DFT results

LDA predicts that BaAgSO (space group Pmmm) (remark: doubtful: the cell and its end members may not have kept one structure) has a formation energy referenced to the P4/mmm phases of BaAgO2 and BaAgS2 of 204.3 meV atom⁻¹.
MACE-MPA-0 (machine-learned potential) predicts that Ba2Ag2S3O (space group Fmmm) (remark: doubtful: the cell and its end members may not have kept one structure) has a formation energy referenced to the P4/mmm phases of BaAgO2 and BaAgS2 of 54.37 meV atom⁻¹.